Simulation summary

Ge1 Sb2 Se2 Te2 (R3m, no. 160), neutral missing Se atom (next to 3 Ge and 3 Sb), 28-atom simulation cell | rev-vdW-DF2 | mean outward shift of the defect site's first shell of neighbours: -0.090 Å | largest shift of a host atom: 0.153 Å
alpha-GeTe (R3m, no. 160), neutral missing Te atom, biaxial ε∥ = +1.6% on (0001), 32 atoms/cell | PBEsol | mean outward shift of the defect site's first shell of neighbours: -0.216 Å | largest shift of a host atom: 0.750 Å
Nb1 S2 (P63/mmc, no. 194), neutral missing Nb atom, 24-atom simulation cell | PBE+D3(BJ) | mean outward shift of the defect site's first shell of neighbours: 0.013 Å | largest shift of a host atom: 0.064 Å
TiVO3 (R3c), neutral Ti-on-V antisite, 40-atom cell | LDA | mean outward shift of the defect site's first shell of neighbours: 0.003 Å | largest shift of a host atom: 0.057 Å
Mn1 Mo1 O4 (P2/c, no. 13), neutral Mn-on-Mo antisite, 24-atom simulation cell | r2SCAN (remark: not the ground state) | mean outward shift of the defect site's first shell of neighbours: -0.101 Å | largest shift of a host atom: 0.315 Å
C1 Hf2 N1 (R-3m, no. 166), neutral missing N atom, 28-atom simulation cell | PBEsol | mean outward shift of the defect site's first shell of neighbours: 0.056 Å | largest shift of a host atom: 0.060 Å
Ge1 Mo1 Si5 W2 (Cm, no. 8), neutral Ge-on-Si antisite (next to 1 Mo, 5 Si and 4 W), 27-atom simulation cell | r2SCAN | mean outward shift of the defect site's first shell of neighbours: 0.022 Å | largest shift of a host atom: 0.031 Å
AlTaO4 (P2/c), neutral Ta-on-Al antisite, 24-atom cell | PBEsol | mean outward shift of the defect site's first shell of neighbours: 0.077 Å | largest shift of a host atom: 0.157 Å
YScInN3 (I4mm), neutral N vacancy (next to 1 In, 4 Sc and 1 Y), 30-atom cell | r2SCAN | mean outward shift of the defect site's first shell of neighbours: 0.057 Å | largest shift of a host atom: 0.455 Å
Si3GeO8 (C2), neutral Ge-on-Si antisite (site 2 of 2), 24-atom cell | PBE | mean outward shift of the defect site's first shell of neighbours: 0.123 Å | largest shift of a host atom: 0.167 Å
ordered Zr0.5Ti0.5N (P4/mmm, no. 123), neutral missing N atom (next to 2 Ti and 4 Zr), 32-atom simulation cell | PBEsol | mean outward shift of the defect site's first shell of neighbours: 0.055 Å | largest shift of a host atom: 0.112 Å
ordered GaP0.5Sb0.5 (P-4m2, no. 115), neutral Ga-on-P antisite, 32-atom simulation cell | PBE | mean outward shift of the defect site's first shell of neighbours: 0.062 Å | largest shift of a host atom: 0.172 Å
ordered NbS1.5Te0.5 (P3m1, no. 156), neutral missing Te atom, 24-atom simulation cell | PBE+D3(BJ) | mean outward shift of the defect site's first shell of neighbours: 0.124 Å | largest shift of a host atom: 0.355 Å
Bi1 K1 Zn1 (P4/nmm, no. 129), neutral Bi-on-Zn antisite, 24-atom simulation cell | r2SCAN | mean outward shift of the defect site's first shell of neighbours: 0.204 Å | largest shift of a host atom: 0.213 Å
C1 Hf1 N1 Zr1 (P3m1, no. 156), neutral missing N atom, 36-atom simulation cell | LDA | mean outward shift of the defect site's first shell of neighbours: 0.063 Å | largest shift of a host atom: 0.129 Å
ordered ZnSe0.5Te0.5 (P3m1, no. 156), neutral missing Zn atom (next to 1 Se and 3 Te), biaxial ε∥ = +3% on (0001), 36 atoms/cell | PBEsol | mean outward shift of the defect site's first shell of neighbours: -0.166 Å | largest shift of a host atom: 0.173 Å
Al4 Au4 Ba1 Ta1 (P4mm, no. 99), neutral Au-on-Al antisite (site 2 of 3), 30-atom simulation cell | PBE | mean outward shift of the defect site's first shell of neighbours: 0.100 Å | largest shift of a host atom: 0.472 Å
Ge3 Si8 Sn1 (P3m1, no. 156), neutral missing Ge atom (site 1 of 3), 36-atom simulation cell | PBE | mean outward shift of the defect site's first shell of neighbours: -0.313 Å | largest shift of a host atom: 0.338 Å
ordered Hf0.25Ti0.75O2 (Cmmm, no. 65), neutral missing Ti atom (site 2 of 2), 24-atom simulation cell | PBEsol | mean outward shift of the defect site's first shell of neighbours: 0.117 Å | largest shift of a host atom: 0.151 Å
Ge2 Hf1 O8 Zr1 (I-4, no. 82), neutral Zr-on-Ge antisite (site 2 of 2), 24-atom simulation cell | PBE | mean outward shift of the defect site's first shell of neighbours: 0.169 Å | largest shift of a host atom: 0.175 Å
Na6Cl5I (Cmmm), neutral Na vacancy (site 1 of 4), 24-atom cell | PBEsol | mean outward shift of the defect site's first shell of neighbours: -0.039 Å | largest shift of a host atom: 0.459 Å
ZnFeNiO4 (Imma), neutral Fe vacancy, 28-atom cell | PBE | mean outward shift of the defect site's first shell of neighbours: 0.208 Å | largest shift of a host atom: 0.327 Å
VNbC2 (P-6m2), neutral Nb-on-V antisite, 36-atom cell | PBEsol | mean outward shift of the defect site's first shell of neighbours: 0.067 Å | largest shift of a host atom: 0.077 Å
Hf1 N2 Ta1 (Amm2, no. 38), neutral missing N atom (site 1 of 2), 36-atom simulation cell | PBEsol | mean outward shift of the defect site's first shell of neighbours: -0.002 Å | largest shift of a host atom: 0.048 Å